DFT results

| formula | space group | case | functional | remark | result |
|---|---|---|---|---|---|
| AlB2-type MgB2 | - | Cu-for-Mg substitution (Cu_Mg), 4.17% Cu | hybrid DFT (HSE06) | doubtful: the k-mesh, or the interpolation on it, may be too coarse | density of electronic states g(E) within roughly 0.4 eV on either side of the Fermi level 0.176 states/eV per atom |
| Sb2AsS2 | C2/m, monoclinic | Ru-for-S substitution (Ru_S) (3-fold site), 1 in 12 | rVV10 | - | density of electronic states g(E) within roughly 0.4 eV on either side of the Fermi level 0.227 states/eV per atom |
| Hf3Ti7Ga3Sb3 | P-62m, hexagonal | neutral Hf on the Ga site (Hf_Ga), 32-atom cell | DFT-PBEsol | - | density of electronic states g(E) within roughly 0.4 eV on either side of the Fermi level 0.858 states/eV per atom |
| Ti2Si3 | Fmmm, orthorhombic | neutral H interstitial (H_i), 30-atom cell | HSEsol | - | density of electronic states g(E) within roughly 0.4 eV on either side of the Fermi level 0.258 states/eV per atom |
| Y8GaGe3Te4 | R-3m, rhombohedral | Sn-for-Ge substitution (Sn_Ge), 1 in 6 | hybrid DFT (HSE06) | - | density of electronic states g(E) within roughly 0.4 eV on either side of the Fermi level 0.313 states/eV per atom |
| WGe2 | I4/mmm, tetragonal | Ag-for-Ge substitution (Ag_Ge), 1 in 18 | DFT (LDA) | - | density of electronic states g(E) within roughly 0.4 eV on either side of the Fermi level 0.345 states/eV per atom |
| Nb2PdAl3 | P63/mmc, hexagonal | - | DFT-PBEsol | - | density of electronic states g(E) within roughly 0.4 eV on either side of the Fermi level 0.440 states/eV per atom; G_VRH 103.0 GPa; E_VRH 256.7 GPa; elastic modulus C11 300.7 GPa; elastic modulus C12 78.05 GPa; elastic modulus C13 111.9 GPa |
| Sr2In3 | C2/m, monoclinic | - | DFT (r2SCAN) | - | density of electronic states g(E) within roughly 0.4 eV on either side of the Fermi level 0.673 states/eV per atom |
| Ag12Zn3Sn | P4/mmm, tetragonal | neutral Ar interstitial (Ar_i), 32-atom cell | SG4 | - | density of electronic states g(E) within roughly 0.4 eV on either side of the Fermi level 0.282 states/eV per atom |
| Sn3Se4 | R-3m, rhombohedral | neutral O interstitial (O_i), 28-atom cell | vdW-DF-C09 | - | density of electronic states g(E) within roughly 0.4 eV on either side of the Fermi level 0.376 states/eV per atom |
| YZrCo2 | P4/mmm, tetragonal | - | DFT (r2SCAN) | - | density of electronic states g(E) within roughly 0.4 eV on either side of the Fermi level 0.475 states/eV per atom; electron spin polarization in an energy window around EF 35.54 %; maximum spin magnetic moment on a single atom 1.339 μB |
| Ga3Al3N5Sb | P3m1, trigonal | - | DFT (LDA) | - | density of electronic states g(E) within roughly 0.4 eV on either side of the Fermi level 0.100 states/eV per atom |
| Ge8Si5C3 | Cm, monoclinic | neutral vacancy on the Si sublattice (V_Si) (site 5 of 5), 48-atom cell | DFT (r2SCAN) | - | density of electronic states g(E) within roughly 0.4 eV on either side of the Fermi level 0.191 states/eV per atom |
| NiTi | P31m, trigonal | - | WC | - | density of electronic states g(E) within roughly 0.4 eV on either side of the Fermi level 1.105 states/eV per atom; electron spin polarization in an energy window around EF 9.18 %; maximum spin magnetic moment on a single atom 0.297 μB |
| Ti6ZnAl | Pm-3 | - | DFT (r2SCAN) | - | density of electronic states g(E) within roughly 0.4 eV on either side of the Fermi level 1.146 states/eV per atom |
| In3GaS4Te2 | Cm | neutral S interstitial, 30-atom cell | AM05 | - | density of electronic states g(E) within roughly 0.4 eV on either side of the Fermi level 0.033 states/eV per atom |
| ordered NbMo0.5W2.5 | Immm, orthorhombic | - | DFT (r2SCAN) | - | density of electronic states g(E) within roughly 0.4 eV on either side of the Fermi level 0.407 states/eV per atom; enthalpy of mixing ΔH_mix from the Immm end members NbMo3 and NbW3 10.61 meV atom⁻¹ |
| FeCo4Ni3B4 | Amm2, orthorhombic | - | DFT-PBEsol | doubtful | density of electronic states g(E) within roughly 0.4 eV on either side of the Fermi level 0.889 states/eV per atom; electron spin polarization in an energy window around EF -18.55 %; maximum spin magnetic moment on a single atom 1.968 μB |
| CoPtNi2Al2 | P4mm | Zn substituting for Co, 1 in 4 | HISS | - | density of electronic states g(E) within roughly 0.4 eV on either side of the Fermi level 0.283 states/eV per atom; electron spin polarization in an energy window around EF 0.33 %; M_tot per cell 5.707 μB; maximum spin magnetic moment on a single atom 1.935 μB |
| Ba4V2Se5S3 | P1, triclinic | - | DFT-PBEsol | - | density of electronic states g(E) within roughly 0.4 eV on either side of the Fermi level 0.419 states/eV per atom; electron spin polarization in an energy window around EF 90.61 %; maximum spin magnetic moment on a single atom 0.948 μB; enthalpy of mixing ΔH_mix from the P21/m end members Ba2VS4 and Ba2VSe4 -6.973 meV atom⁻¹ |
| Y5Sc3 | P4mm, tetragonal | neutral Y interstitial (Y_i), 32-atom cell | DFT (r2SCAN) | - | density of electronic states g(E) within roughly 0.4 eV on either side of the Fermi level 1.557 states/eV per atom |
| TiSnSe4 | C2/m, monoclinic | - | HSE06+D3(BJ) | - | density of electronic states g(E) within roughly 0.4 eV on either side of the Fermi level 0.237 states/eV per atom |
| TiHf2PtSe8 | P2/m | - | DFT (LDA) | - | density of electronic states g(E) within roughly 0.4 eV on either side of the Fermi level 0.270 states/eV per atom |
| La2Ga2Sn | P4/mbm | - | DFT (r2SCAN) | - | density of electronic states g(E) within roughly 0.4 eV on either side of the Fermi level 0.527 states/eV per atom |